Crystal	Symmetry	System	experiment	Theory	Remark	Result
tetragonal NaCu4Cd2ZnGa4	No. 127	(0 0 1)-oriented surface	-	r2SCAN	-	surface energy per unit area 0.92 J/m^2
Ba12SrO6(O2)7	I4/mmm	-	-	HSE06	-	theoretical minimum direct energy gap 3.20 eV; theoretical E_g (with SOC) 2.77 eV
CuNbO3	R3c	-	CuNbO3 (C2/m): band gap 2.0 eV (approximate value)	r2SCANh	-	theoretical electronic band gap 1.64 eV
tetragonal MgCuGa2	No. 123	-	-	r2SCAN	-	bulk modulus 76 GPa
trigonal MgPdTeO6	No. 150	(01-11)-oriented surface	-	r2SCAN	may be polar	surface energy per unit area 1.26 J/m^2
monoclinic K2NaSrCaY3Mn4O16	No. 11	-	-	r2SCAN	the magnetic order is undecided	net magnetization 0.21 μB/atom
tetragonal La16Ti15ReGe16	No. 121	-	-	PBEsol	-	ρ 6.69 g/cc; decomposition energy ΔE_d (compound minus competing phases) 53 meV per atom; DOS at E_F 1.18 per eV per atom
triclinic Cs7TlSbTe4F23	No. 1	-	-	HSE06	-	theoretical electronic band gap 3.01 eV
tetragonal Pd2Al	No. 139	(1 1 0)-oriented surface	-	r2SCAN	-	electron work function 4.74 eV
RbLiHfO3	C2/c	-	-	HSE06	-	theoretical electronic band gap 5.92 eV
monoclinic CuBeGaSe3	No. 8	(0 1 0)-oriented surface	-	r2SCAN	-	valence band maximum below the vacuum level 5.35 eV
monoclinic KBa3Cu8S8	No. 6	-	-	r2SCAN	-	bulk modulus 57 GPa
chalcopyrite AgAlTe2	-	-	-	r2SCAN+rVV10	-	E_form -0.40 eV atom⁻¹
orthorhombic Li5Mg2Cd2ZnTe5Br5	No. 25	Se-for-Br substitution (Se_Br)	-	the study of a defect (r2SCAN, against HSE06's band edges, with one trapped carrier's self-interaction removed)	-	E_form (mid-gap Fermi level, growth conditions favoring the defect) -0.12 eV
omeiite (OsAs2)	-	-	-	r2SCANh	-	E_form -0.34 eV atom⁻¹
CoAsTe	P213	-	-	r2SCAN	-	volume 17.9 Å3/atom
CaYSi2Te6	P-1	(100) surface	-	r2SCAN+rVV10	-	electron work function 5.30 eV
tetragonal Mn3Pd5CuPb	No. 123	-	-	r2SCAN	-	net magnetization 0.01 μB/atom
L10 PdAg	P4/mmm	-	-	r2SCAN+rVV10	-	shear elastic modulus 47 GPa; Young's modulus E 129 GPa
GaGe2Si15Te2	Cmc21	(021) surface	-	r2SCAN+D4	perhaps lowered by a distortion	surface energy per unit area 1.45 J/m^2
RhPtAs	Fm-3m	(111) surface	-	r2SCAN+rVV10	-	surface energy per unit area 1.05 J/m^2
TlCoO2(OH)2	Cm	-	-	r2SCAN+rVV10	-	theoretical electronic band gap 1.13 eV
tetragonal Zn3Te2Se	No. 119	-	-	HSE06	-	net magnetization 0.00 μB/atom
monoclinic Ce2HfO5	No. 15	-	-	r2SCAN	-	ρ 7.57 g/cc; decomposition energy ΔE_d (compound minus competing phases) 51 meV per atom; cohesive energy E_c 7.28 eV atom⁻¹
monoclinic CdZn3P8	No. 5	-	-	HSE06	-	theoretical electronic band gap 1.98 eV
orthorhombic C	No. 71	(1 0 3)-oriented surface	C (graphite, P63/mmc): mean surface energy 0.11 J/m² (powder)	r2SCAN+rVV10	-	surface energy per unit area 0.12 J/m^2
monoclinic GdBi17Sb6Se36	No. 6	-	-	r2SCAN+rVV10	-	E_form -0.45 eV atom⁻¹
Cr5B3	I4/mcm	-	formation enthalpy -248.9 kJ/mol (tetragonal, 298 K)	r2SCAN	-	E_form -0.28 eV atom⁻¹
Pt2ZnAl2Si	I-42d	-	-	PBEsol	-	shear elastic modulus 27 GPa; Young's modulus E 77 GPa
rhombohedral Sn2(CN2)3	No. 167	-	-	HSE06	-	theoretical minimum direct energy gap 2.63 eV; theoretical E_g (with SOC) 2.63 eV
rhombohedral Bi6WO12	No. 148	-	-	HSE06	-	theoretical minimum direct energy gap 3.62 eV
PdSiTe2	I-42d	-	-	r2SCAN	-	ρ 5.89 g/cc; decomposition energy ΔE_d (compound minus competing phases) 291 meV per atom; cohesive energy E_c 3.35 eV atom⁻¹; DOS at E_F 0.02 per eV per atom